WSeTe, sheet
functional: optB86b-vdW
remark: doubtful
electron affinity: 4.0 eV

MoSeTe, sheet, two layers, parallel, Te over Se
functional: vdW-DF
remark: doubtful
electron affinity: 5.4 eV

GeBiSbTe4, atomically thin sheet
functional: DFT-LDA
remark: doubtful
electron affinity: 5.1 eV

InS (indium(II) sulfide), atomically thin sheet, two layers, parallel, S over In
functional: HSE06@PBE
electron affinity: 4.5 eV

BiSbSeTe2, atomically thin sheet
functional: PBEsol+D3
remark: doubtful
electron affinity: 4.5 eV

GaSe, sheet, two layers, turned 180°, Se over Ga
functional: rev-vdW-DF2
electron affinity: 4.3 eV

WS2 (tungsten(IV) sulfide), atomically thin sheet, two layers, turned 180°, S over W
functional: revPBE
electron affinity: 3.8 eV

PbSe (lead monoselenide), atomically thin sheet, two layers, turned 180°, Pb over a hollow
functional: r²SCAN
remark: doubtful
electron affinity: 5.8 eV

SnS2 (stannic sulfide), atomically thin sheet, two layers, turned 180°, S over S
functional: r2SCAN+rVV10
electron affinity: 5.3 eV

CdI2 (cadmium diiodide), atomically thin sheet, two layers, turned 180°, I over a deeper I
functional: DFT-LDA
electron affinity: 4.0 eV

GaTe (gallium monotelluride), atomically thin sheet, two layers, turned 180°, Te over Te
functional: PBE+D3(BJ)
electron affinity: 3.9 eV

MoS2 (molybdenum(IV) sulfide), atomically thin sheet, two layers, turned 180°, S over S
functional: rev-vdW-DF2
electron affinity: 4.4 eV

PtSe2 (platinum(IV) selenide), atomically thin sheet
functional: SCAN
electron affinity: 4.3 eV

SnBiSbTe4, sheet, two layers, parallel, Te over Te
functional: WC
remark: doubtful
electron affinity: 4.4 eV

MoTe2 (molybdenum(IV) telluride), atomically thin sheet, two layers, parallel, Te over Te
functional: DFT-LDA
electron affinity: 4.0 eV

ZrS2 (zirconium disulphide), atomically thin sheet, two layers, turned 180°, S over S
functional: PBE+D3(BJ)
electron affinity: 5.4 eV